Q: What does DFT (r2SCAN) give for lutetium metaphosphate (Cc, #9)?
A: The EFG tensor eigenvalue Vzz for Lu is -6.73 ×10²¹ V/m², the EFG asymmetry (Lu) is 0.52, the magnitude of the Lu quadrupole coupling constant is 568 MHz and the highest Lu NQR frequency is 118 MHz.

Q: What does DFT (r2SCAN) give for Li2ScNpO6 (R3, #146)?
A: The formation enthalpy is -2.84 eV atom⁻¹.

Q: What does r2SCAN+rVV10 give for Sr8AsN4 (C2/m, #12)?
A: The inverse volume compressibility is 34.1 GPa.

Q: What does DFT (r2SCAN) give for BaMg2AuSi (I4mm, #107)?
A: The cell volume per atom is 24.5 Å3/atom.